crystal & symmetry & method & bulk modulus B [GPa] \\
\hline
NaAgCd$_2$In$_2$S$_6$ & Pm, No. 6 & PBEsol & 52 \\
Fe$_{12}$SiGe$_3$ & Pm$\bar{3}$m, No. 221 & SevenNet-0 (machine-learned potential) & 159 \\
NbV$_3$O$_{10}$ & Pm, No. 6 & PET-OMAD-S+D3(BJ) (machine-learned potential) & 57 \\
Ni$_2$CuAg$_5$Al$_2$ & Pm, No. 6 & MACE-MPA-0 (machine-learned potential) & 91 \\